Calculated properties

According to r²SCAN+rVV10, a two-dimensional (2D) nanosheet of Cr2IBr5 (+1% biaxial strain in its plane) has a magnetic moment of 0.75 μB/atom.

At the PBEsol level, LuTiSi2O7 [C2/c] shows a magnetic moment of 0.09 μB/atom.

At the PBE level, Fe4Co [R-3m] shows a magnetic moment of 2.36 μB/atom.

At the rev-vdW-DF2 level, MoVP2I2 [P-6m2] (at 0.5 GPa) (remark: doubtful) shows a magnetic moment of 0.35 μB/atom.

At the PBE level, L11 CoPt [R-3m] shows a magnetic moment of 1.07 μB/atom. When CoPt (CuAu type, P4/mmm) is measured, the saturation moment per atom is 1 μB (0 K, ordered state).

According to LDA, ReSn2S6 [P-3m1] has a magnetic moment of 0.07 μB/atom.

At the PBEsol level, FePtNi2 [Pmma] (+3% biaxial strain in the (100) plane, other dimensions held) shows a magnetic moment of 1.20 μB/atom.

According to LDA, RuPdGe [P4/nmm] (remark: doubtful) has a magnetic moment of 0.00 μB/atom.

At the PBEsol level, AgTiS2 [R3m] (on the lattice of AgZrS2) shows a magnetic moment of 0.05 μB/atom.

According to rSCAN, YCr5Fe7 [Imm2] (+2% biaxial strain in the (001) plane) (remark: doubtful) has a magnetic moment of 0.74 μB/atom.

At the PBE level, TaVO4 [Cmmm] (+0.8% biaxial strain in the (001) plane) shows a magnetic moment of 0.33 μB/atom.

According to LAK, NaFeSn2O6 [C2/c] (+1.6% biaxial strain in the (001) plane) (remark: not the ground state) has a magnetic moment of 0.50 μB/atom.